{"formula": "B2 Ta2 W1", "sg": "P4/mbm", "case": "(100) slab, 18.2 Å slab", "xc": "PBEsol", "density of states within about 0.2 eV of the Fermi level [states/eV per atom]": 0.380}
{"formula": "La1 N6 Y5", "sg": "C2/m", "case": "substitutional Sr impurity at the Y site (site 2 of 3), 1/20 substitution", "xc": "PBEsol", "substitution energy [eV]": 3.20}
{"formula": "HfVSi2O7", "sg": "C2", "case": "neutral He interstitial, 33-atom cell", "xc": "PBEsol+U", "net spin moment of the cell [μB]": 9.001, "largest spin moment on one atom [μB]": 2.707}
{"formula": "CsHS2O7", "sg": "P-1", "case": "(010) surface, 7.6 Å film", "xc": "HISS+SOC", "ionization potential [eV]": 9.79}
{"formula": "C1 In2 O7 Ta2", "sg": "P1", "case": "middle dopant–dopant configuration", "xc": "r²SCAN+D3(BJ)", "net spin moment of the cell [μB]": 4, "largest spin moment on one atom [μB]": 1.296}
{"formula": "Al2 Ga2 N3 P1", "sg": "R3m", "case": "substitutional Hg impurity at the Al site (3-fold site), 1/8 substitution", "xc": "HSE06", "substitution energy [eV]": 3.07}
{"formula": "ordered Sn₀.₅Ge₀.₅O₂", "sg": "Pmmm", "case": "substitutional Bi impurity at the Sn site (site 2 of 2), 1/6 substitution", "xc": "PBEsol+D3(BJ)", "remark": "doubtful: it includes the strain energy of another functional's geometry", "substitution energy [eV]": 3.55}
{"formula": "Cd5 Te6 Zn1", "sg": "Pm", "case": "neutral vacancy on the Cd sublattice (site 4 of 5), 24-atom simulation cell, with respect to the elemental phases", "xc": "PBEsol", "defect formation energy [eV]": 2.41}
{"formula": "InGa3TeSe3", "sg": "P3m1", "case": "Sb substituting for Se (site 2 of 3), 1 in 12", "xc": "r²SCAN+rVV10", "remark": "doubtful: the moment doesn't fit the electron count, so bands are partly filled on this k-mesh", "net spin moment of the cell [μB]": 0.541, "largest spin moment on one atom [μB]": 0.052}
{"formula": "Cu1 Ga1 Pd1", "sg": "I4mm", "case": "(100) slab, 6.2 Å slab", "xc": "WC", "work function [eV]": 4.33}
{"formula": "Ge2 Ru3 Sc3 Si1", "sg": "P6̄2m", "case": "neutral vacancy on the Ru sublattice, 27-atom supercell", "xc": "PBEsol", "density of states within about 0.4 eV of the Fermi level [states/eV per atom]": 0.413}
{"formula": "Au4 La1 Ni4 Y5", "sg": "P1", "xc": "HSE06", "volume [Å³ per atom]": 21.6}
{"formula": "Ca1 In6 Sn1", "sg": "P4/mmm", "case": "neutral vacancy on the In sublattice (site 2 of 2), 32-atom simulation cell, with respect to the elemental phases", "xc": "PET-OMat-S (machine-learned potential)", "defect formation energy [eV]": 0.51}
{"formula": "Co1 Fe1 Sn4", "sg": "I422", "case": "neutral vacancy on the Co sublattice, 24-atom supercell", "xc": "r2SCAN", "mean outward shift of the defect site's first shell of neighbours [Å]": 0.017, "largest shift of a host atom [Å]": 0.124}
{"formula": "ordered Hf₂BiSb₀.₅P₀.₅", "sg": "P3̄m1", "xc": "HSE06", "density of states within about 0.4 eV of the Fermi level [states/eV per atom]": 0.239}
{"formula": "RhPt", "sg": "I41/amd", "case": "neutral Pt vacancy, 32-atom cell, Pt-rich", "xc": "HSE06", "remark": "doubtful: it includes the strain energy of another functional's geometry", "defect formation energy [eV]": 1.38}